With r2SCAN+U+rVV10, we obtain for Cs2NaCrBr6 (space group P-3m1, no. 164) an average Bader volume per Cs atom of 39.1 Å3, an average Bader volume per Na atom of 8.6 Å3, an average Bader volume per Cr atom of 10.3 Å3 and an average Bader volume per Br atom of 37.7 Å3.
Calculations on C4H6CdClN3O3S (space group P-1, no. 2) with r2SCAN+rVV10 yield an average Bader volume per Cl atom of 30.3 Å3.
With r2SCAN+U, we obtain for Na3Fe(CO3)(PO4) (space group P21/m) an average Bader volume per Na atom of 8.4 Å3, an average Bader volume per Fe atom of 10.1 Å3, an average Bader volume per C atom of 3.5 Å3, an average Bader volume per P atom of 2.8 Å3 and an average Bader volume per O atom of 15.7 Å3.
Calculations on Ti2Ru3Si (space group Cmmm, no. 65) with DFT-r2SCAN yield an average Bader volume per Ti atom of 8.8 Å3, an average Bader volume per Ru atom of 17.6 Å3 and an average Bader volume per Si atom of 11.7 Å3.
Calculations on Sr6UO8 (space group Fm-3m, no. 225) with r2SCAN+U yield an average Bader volume per Sr atom of 17.7 Å3, an average Bader volume per U atom of 16.8 Å3 and an average Bader volume per O atom of 18.3 Å3.
Calculations on Li4Mn3Fe3Te2O16 (space group Cm, no. 8) with r2SCAN+U yield an average Bader volume per Li atom of 3.2 Å3, an average Bader volume per Mn atom of 8.3 Å3, an average Bader volume per Fe atom of 8.4 Å3, an average Bader volume per Te atom of 8.9 Å3 and an average Bader volume per O atom of 13.7 Å3.
With r2SCAN+rVV10, we obtain for Rb2(OH)I (space group P2_1/m, no. 11) an average Bader volume per Rb atom of 29.1 Å3, an average Bader volume per O atom of 21.4 Å3, an average Bader volume per H atom of 4.2 Å3 and an average Bader volume per I atom of 59.2 Å3.
With DFT-r2SCAN, we obtain for Na2Mn2SnS6 (space group C2/m, no. 12) an average Bader volume per Na atom of 9.6 Å3, an average Bader volume per Mn atom of 10.5 Å3, an average Bader volume per Sn atom of 14.2 Å3 and an average Bader volume per S atom of 29.4 Å3.
Calculations on La3Ni9Si2 (space group Immm, no. 71) with DFT-r2SCAN yield an average Bader volume per La atom of 21.4 Å3, an average Bader volume per Ni atom of 14.5 Å3 and an average Bader volume per Si atom of 15.0 Å3.
Calculations on MgTiNi2Bi2 (space group I-42d, no. 122) with DFT-r2SCAN yield an average Bader volume per Mg atom of 6.2 Å3, an average Bader volume per Ti atom of 11.9 Å3, an average Bader volume per Ni atom of 17.8 Å3 and an average Bader volume per Bi atom of 30.1 Å3.
Calculations on SnRuIrO6 (space group P4_2nm, no. 102) with DFT-r2SCAN yield an average Bader volume per Sn atom of 9.9 Å3, an average Bader volume per Ru atom of 10.9 Å3, an average Bader volume per Ir atom of 12.2 Å3 and an average Bader volume per O atom of 11.2 Å3.
With DFT-r2SCAN, we obtain for B1 HoS an average Bader volume per Ho atom of 15.8 Å3 and an average Bader volume per S atom of 25.2 Å3.
Calculations on CsAg2I3 (space group Pnma) with r2SCAN+rVV10 yield an average Bader volume per Cs atom of 40.6 Å3, an average Bader volume per Ag atom of 22.9 Å3 and an average Bader volume per I atom of 47.7 Å3.
With DFT-r2SCAN, we obtain for RhPd3Sn2 (space group Pmc21) an average Bader volume per Pd atom of 16.9 Å3, an average Bader volume per Rh atom of 17.3 Å3 and an average Bader volume per Sn atom of 15.6 Å3.
With DFT-r2SCAN, we obtain for Sr5Ag2In (space group I4/mcm, no. 140) an average Bader volume per Sr atom of 26.2 Å3, an average Bader volume per Ag atom of 44.5 Å3 and an average Bader volume per In atom of 73.3 Å3.
With DFT-r2SCAN, we obtain for Cu2ZnSiSe3S (space group Cm) an average Bader volume per Cu atom of 14.6 Å3, an average Bader volume per Zn atom of 14.3 Å3, an average Bader volume per Si atom of 8.5 Å3, an average Bader volume per Se atom of 28.4 Å3 and an average Bader volume per S atom of 24.9 Å3.